Task: estimate the PBE0-D3(BJ)/SMD//B3LYP-D4 result for the aqueous cleavage of the Si-N bond of Si(NHSiH3)2F-NHSiH3 (a cluster model of silicon nitride) by HF2⁻ (3 further explicit waters, etchant at 1 mol/L, associative path) (remark: this method missed its lab check; the change with temperature is unreliable; ωB97M-V's Si-N barriers are far below those from measured etch rates).
Answer: log10 of the Eyring rate constant per bond (s⁻¹) at 80 °C and 1 M etchant 4.7

Task: estimate the LC-ωPBE-D3(BJ)/SMD//B3LYP-D4 result for the aqueous cleavage of the Si-O bond of Si(OH)3-OAl(OH)3⁻ (a cluster model of a silicate of Al) by HF (plus 3 explicit H2O, etchant conc. 1 M, proceeding associatively) (remark: this method missed its lab check; the change with temperature is unreliable; the metal has fewer neighbors than in many solids, so may react far more easily than its film; the metal may hold too few waters; forms with a further bridge, which can be much lower, were left out).
Answer: log10 of the Eyring rate constant per bond (s⁻¹) at 80 °C and 1 M etchant 2.2

Q: What does ωB97M-V/C-PCM//B3LYP-D4 give for AcOOH-mediated oxidation of the silicon model compound SiH2(OH)–Si(SiH3)3 at its Si–Si bond in water (3 extra explicit H2O, [etchant] = 1 M, multistep oxidation pathway) (remark: this method missed its lab check; the change with temperature is unreliable)?
A: The log10 of the Eyring rate constant per bond (s⁻¹) at 80 °C and 1 M etchant is -1.9.

Task: estimate the ωB97M-V/C-PCM//B3LYP-D4 result for the aqueous wet-etch step in which water, with help from NH3, breaks the Si-C bond of the low-k OSG model Si(OSiH3)3-CH3 (plus 3 explicit H2O, etchant conc. 1 M, proceeding associatively) (remark: this method missed its lab check; the change with temperature is unreliable).
Answer: log10 of the Eyring rate constant per bond (s⁻¹) at 80 °C and 1 M etchant -14.8

Task: estimate the PBE0-D3(BJ)/SMD//B3LYP-D4 result for the aqueous cleavage of the Si-Si bond of Si(SiH3)(CH3)(OH)-SiH3 (a cluster model of silicon with carbon) by HF2⁻ (3 further explicit waters, etchant at 1 mol/L, associative path) (remark: this method missed its lab check; the change with temperature is unreliable).
Answer: log10 of the Eyring rate constant per bond (s⁻¹) at 80 °C and 1 M etchant 0.9

Task: estimate the LC-ωPBE-D3(BJ)/SMD//B3LYP-D4 result for the aqueous cleavage of the Si-As bond of SiH2(OH)-AsH2 (a cluster model of arsenic-doped silicon) by HF2⁻ (plus 3 explicit H2O, etchant conc. 1 M, proceeding associatively) (remark: this method missed its lab check; the change with temperature is unreliable).
Answer: log10 of the Eyring rate constant per bond (s⁻¹) at 80 °C and 1 M etchant 4.6

Q: What does LC-ωPBE-D3(BJ)/SMD//B3LYP-D4 give for the aqueous oxidation of the Si-Si bond of Si(OH)3-SiH3 (a cluster model of silicon) by H2O2 with H3O⁺ (+3 explicit H2O, [preassociated etchant] = 1 M, stepwise oxidation) (remark: this method missed its lab check; the change with temperature is unreliable)?
A: The log10 of the Eyring rate constant per bond (s⁻¹) at 80 °C and 1 M preassociated etchant is -4.6.

Task: estimate the r2SCAN-D4/SMD//B3LYP-D4 result for the Al-N bond-breaking step in wet etching by aqueous OH⁻ (with AlN in alkali modeled as the [Al(OH)3-NH2]⁻ cluster) (3 additional explicit water molecules, 1 M etchant, hydrolysis) (remark: this method missed its lab check; the change with temperature is unreliable; continuum solvation is poor at so high a charge; the metal has fewer neighbors than in many solids, so may react far more easily than its film; the metal may hold too few waters; ωB97M-V's barriers on metals are below measured ones).
Answer: log10 of the Eyring rate constant per bond (s⁻¹) at 80 °C and 1 M etchant 11.7

Q: What does PBE0-D3(BJ)/SMD//B3LYP-D4 give for the aqueous cleavage of the Si-O bond of Si(OSiH3)2(SiH3)-OSiH3 (a cluster model of silicon's native oxide) by acid hydrolysis with H3O⁺ (plus 3 explicit H2O, etchant conc. 1 M, proceeding associatively) (remark: this method missed its lab check; the change with temperature is unreliable; probably too high, as the hydronium must stay beside the bond)?
A: The log10 of the Eyring rate constant per bond (s⁻¹) at 80 °C and 1 M etchant is -3.4 and the log10 of the Eyring rate constant per bond (s⁻¹) at 160 °C and 1 M etchant is -2.3.

Q: What does ωB97M-V/C-PCM//B3LYP-D4 give for Si-Cl bond cleavage in SiH(SiH3)2-Cl (cluster model of halogen-etched Si) by aqueous OH⁻ (with 3 extra water molecules treated explicitly, 1 mol L⁻¹ etchant, direct pathway involving no adduct) (remark: this method missed its lab check; the change with temperature is unreliable; rough, as its top isn't a saddle)?
A: The log10 of the Eyring rate constant per bond (s⁻¹) at 80 °C and 1 M etchant is 5.6.

Q: What does r2SCAN-D4/SMD//B3LYP-D4 give for the aqueous cleavage of the Si-N bond of Si(OH)3-NH2 (a cluster model of silicon nitride) by H3PO4 (1 further explicit water, etchant at 1 mol/L, associative path) (remark: this method missed its lab check; the change with temperature is unreliable; ωB97M-V's Si-N barriers are far below those from measured etch rates)?
A: The log10 of the Eyring rate constant per bond (s⁻¹) at 80 °C and 1 M etchant is 9.3 and the log10 of the Eyring rate constant per bond (s⁻¹) at 160 °C and 1 M etchant is 10.2.

Task: estimate the DLPNO-CCSD(T)/CBS//B3LYP-D4 plus ωB97M-V/SMD solvation result for the aqueous oxidation of the Si-Si bond of SiH2(SiH3)-SiH3 (a cluster model of silicon) by H2O2 with F⁻ (+3 explicit H2O, [preassociated etchant] = 1 M, stepwise oxidation) (remark: this method missed its lab check; the change with temperature is unreliable).
Answer: log10 of the Eyring rate constant per bond (s⁻¹) at 80 °C and 1 M preassociated etchant -3.0

Task: estimate the r2SCAN-D4/SMD//B3LYP-D4 result for the aqueous oxidation of the Si-Ge bond of SiH-Ge at a corner of a ten-atom cage cut from silicon and capped with H, as on a (111) face, with Si elsewhere (a cluster model of SiGe) by HO2⁻ (3 extra explicit H2O, [etchant] = 1 M, multistep oxidation pathway) (remark: this method missed its lab check; the change with temperature is unreliable; ωB97M-V's barriers for Ge and SiGe are far above those from measured etch rates).
Answer: log10 of the Eyring rate constant per bond (s⁻¹) at 80 °C and 1 M etchant 6.2

Q: What does r2SCAN-D4/SMD//B3LYP-D4 give for Si–Si bond rupture in aqueous medium with HCl as the etching species (silicon represented by the cluster Si(SiH3)(OH)2–SiH3) (3 additional explicit water molecules, 1 M preassociated etchant, direct pathway without adduct formation) (remark: this method missed its lab check; the change with temperature is unreliable)?
A: The log10 of the Eyring rate constant per bond (s⁻¹) at 80 °C and 1 M preassociated etchant is -4.8.

Task: estimate the r2SCAN-D4/SMD//B3LYP-D4 result for rupture of the Si–O bond of Si(OSiH3)2F-OSiH3 (a molecular model of SiO2) by F⁻-assisted water attack in aqueous medium (plus 3 explicit H2O, etchant conc. 1 M, proceeding associatively) (remark: this method missed its lab check; the change with temperature is unreliable).
Answer: log10 of the Eyring rate constant per bond (s⁻¹) at 80 °C and 1 M etchant 4.6

Q: What does r2SCAN-D4/SMD//B3LYP-D4 give for the cleavage of the Si–H bond in SiHF2-H by aqueous HF (plus 3 explicit H2O, etchant conc. 1 M, proceeding associatively) (remark: this method missed its lab check; the change with temperature is unreliable)?
A: The log10 of the Eyring rate constant per bond (s⁻¹) at 80 °C and 1 M etchant is 6.4.